{"formula": "ScAuAg", "sg": "P4/mmm", "xc": "PET-OMAD-S (machine-learned potential)", "lowest Γ-point phonon frequency excluding acoustic modes (imaginary reported as negative) [cm-1]": 71.04}
{"formula": "AgCdSbS4", "sg": "I-4", "case": "lattice fixed to that of AgCdPS4", "xc": "HSE06", "calculated E_gap [eV]": 2.29}
{"formula": "SrCaFeGeO6", "sg": "F-43m", "xc": "HSE06", "remark": "doubtful: it includes the strain energy of another functional's geometry", "E_f [eV/atom]": -2.13}
{"formula": "BiGa2AlN4", "sg": "Ama2", "xc": "r2SCAN", "effective mass of electrons [mₑ]": 0.49}
{"formula": "C3H3N7O3", "sg": "P-1", "case": "+0.8% isotropic strain within the (100) plane", "xc": "HSE06+D3", "distance from H to its farthest first-shell neighbor [Å]": 1.090, "perpendicular strain ε_⊥ along the (100) normal [%]": -0.405}
{"formula": "ordered BaN3I0.5Br0.5", "sg": "Pm", "xc": "HSE06", "average I-site bond length (16 nearest neighbors) [Å]": 3.664}
{"formula": "TlInB2O6", "sg": "R-3", "case": "-2% biaxial strain in the (11-20) plane", "xc": "PET-OMAD-S (machine-learned potential)", "energy relative to the unstrained structure [meV per atom]": 6.078, "average in-plane normal stress (+ tensile, − compressive) [GPa]": -4.524}
{"formula": "C24H56BiI9N4", "sg": "P-1", "case": "+3% strain applied along the [010] axis", "xc": "HSE06", "effective mass of electrons [mₑ]": 5.88}
{"formula": "Ge2ZrSnO6", "sg": "P4/mmm", "xc": "HSE06", "calculated E_g^dir [eV]": 2.847, "median ħω of optical transitions [eV]": 6.134}
{"formula": "ZrIr2Si", "sg": "Cmcm", "case": "-1.5% isotropic strain within the (010) plane", "xc": "r2SCAN", "density of states within about 0.2 eV of the Fermi energy [states/eV per atom]": 0.547, "energy relative to the unstrained structure [meV per atom]": 10.51, "average in-plane normal stress (+ tensile, − compressive) [GPa]": -7.280}
{"formula": "Pt8Al", "sg": "I4/mmm", "case": "-1% strain applied along the [001] axis", "xc": "SCAN", "density of states within about 0.2 eV of the Fermi energy [states/eV per atom]": 0.839}
{"formula": "Ge2Bi2S5", "sg": "P-3m1", "case": "ε_biax = +2.4% in the (0001) plane, all other strains zero", "xc": "r²SCANh", "optical absorption threshold at 10 per micron [eV]": 1.873, "optical reflectivity at a wavelength of 589 nm [%]": 46.88, "real part of the complex refractive index at 589 nm": 5.227, "optical constant k at λ = 589 nm": 0.763, "real part of the complex refractive index at 193 nm": 0.782, "optical constant k at λ = 193 nm": 1.967}
{"formula": "Rh2RuAl4", "sg": "R3m", "case": "ε_biax = +2% in the (0001) plane, all other strains zero", "xc": "HSE06", "remark": "doubtful: the average over energy may be far from the value at the Fermi level itself, and can even change the other way", "density of states within about 0.2 eV of the Fermi energy [states/eV per atom]": 0.560}
{"formula": "TiTa4Fe5", "sg": "P4/mmm", "case": "-1.2% biaxial strain in the (001) plane", "xc": "PBEsol", "perpendicular strain ε_⊥ along the (001) normal [%]": 1.238}
{"formula": "La2PdPtGe2N2", "sg": "P-4m2", "case": "+1.6% strain applied along the [110] axis", "xc": "LAK", "calculated E_gap [eV]": 0.00}
{"formula": "FeO4", "sg": "I-42m", "case": "lattice fixed to that of RuO4", "xc": "GW (G₀W₀@HSE06)", "calculated E_g^dir [eV]": 4.700}